Calculated properties

formula; symmetry; system; method; volume [Å³/atom]
RuCo2NiSi8; Cm, monoclinic; pressure: 4 GPa; DFT-PBEsol; 13